Within DFT-r2SCAN, Ti20Ge9Sb3 [Pm] is found to have an average QTAIM atomic volume of Ti of 12.2 Å3, an average QTAIM atomic volume of Ge of 23.2 Å3 and an average QTAIM atomic volume of Sb of 27.0 Å3.
Within DFT-r2SCAN, Sc2IrAuGa4 [#38] is found to have an average QTAIM atomic volume of Sc of 11.5 Å3, an average QTAIM atomic volume of Ir of 24.5 Å3, an average QTAIM atomic volume of Au of 24.2 Å3 and an average QTAIM atomic volume of Ga of 16.2 Å3.
PuV3O9 [#15] was studied in r²SCAN+U, where its average QTAIM atomic volume of Pu equals 19.0 Å3, its average QTAIM atomic volume of V equals 7.8 Å3 and its average QTAIM atomic volume of O equals 19.6 Å3.
Within r²SCAN+rVV10, BiIn2GaS6 [#15] is found to have an average QTAIM atomic volume of Bi of 23.2 Å3, an average QTAIM atomic volume of In of 17.6 Å3, an average QTAIM atomic volume of Ga of 13.2 Å3 and an average QTAIM atomic volume of S of 29.7 Å3.
Within r²SCAN+rVV10, Cs5PaS5 [C2] is found to have an average QTAIM atomic volume of Cs of 39.2 Å3, an average QTAIM atomic volume of Pa of 21.1 Å3 and an average QTAIM atomic volume of S of 37.2 Å3.
V2FeRh [#123] was studied in DFT-r2SCAN, where its average QTAIM atomic volume of V equals 10.2 Å3, its average QTAIM atomic volume of Fe equals 14.2 Å3 and its average QTAIM atomic volume of Rh equals 18.2 Å3.
C5H11Cl2NO2PtS [#1] was studied in r²SCAN+rVV10, where its average QTAIM atomic volume of Cl equals 30.4 Å3.
Within DFT-r2SCAN, Li3Y2PuS6 [C2/m] is found to have an average QTAIM atomic volume of Li of 4.0 Å3, an average QTAIM atomic volume of Y of 14.2 Å3, an average QTAIM atomic volume of Pu of 19.9 Å3 and an average QTAIM atomic volume of S of 31.6 Å3.
MgFeP [#62] was studied in DFT-r2SCAN, where its average QTAIM atomic volume of Mg equals 5.5 Å3, its average QTAIM atomic volume of Fe equals 13.2 Å3 and its average QTAIM atomic volume of P equals 24.2 Å3.
BaGeS3 [P21/c] was studied in r²SCAN+rVV10, where its average QTAIM atomic volume of Ba equals 28.1 Å3, its average QTAIM atomic volume of Ge equals 12.5 Å3 and its average QTAIM atomic volume of S equals 30.2 Å3.
Within DFT-r2SCAN, Li4SrP2 [#166] is found to have an average QTAIM atomic volume of Li of 3.7 Å3, an average QTAIM atomic volume of Sr of 20.0 Å3 and an average QTAIM atomic volume of P of 44.8 Å3.
HfTe [#62] was studied in DFT-r2SCAN, where its average QTAIM atomic volume of Hf equals 17.1 Å3 and its average QTAIM atomic volume of Te equals 30.7 Å3.
ordered TiSe1.5S0.5 [#6] was studied in r²SCAN+rVV10, where its average QTAIM atomic volume of Ti equals 9.3 Å3, its average QTAIM atomic volume of Se equals 28.1 Å3 and its average QTAIM atomic volume of S equals 25.7 Å3.
Within r²SCAN+rVV10, Cs2Sr2USe6 [#12] is found to have an average QTAIM atomic volume of Cs of 39.5 Å3, an average QTAIM atomic volume of Sr of 19.8 Å3, an average QTAIM atomic volume of U of 18.8 Å3 and an average QTAIM atomic volume of Se of 40.8 Å3.
PdPtAgAu [R3m] was studied in DFT-r2SCAN, where its average QTAIM atomic volume of Pd equals 15.1 Å3, its average QTAIM atomic volume of Pt equals 17.1 Å3, its average QTAIM atomic volume of Ag equals 15.1 Å3 and its average QTAIM atomic volume of Au equals 17.3 Å3.
Within DFT-r2SCAN, Ba4Sn2O [#11] is found to have an average QTAIM atomic volume of Ba of 34.4 Å3, an average QTAIM atomic volume of Sn of 59.9 Å3 and an average QTAIM atomic volume of O of 18.4 Å3.